r²SCAN+rVV10 run on P6/mmm YbSi2(11-20) on R-3m Bi2Se3(0001) (remark: this method failed a lab check: work of separation) finished: W_sep = 0.557 J/m2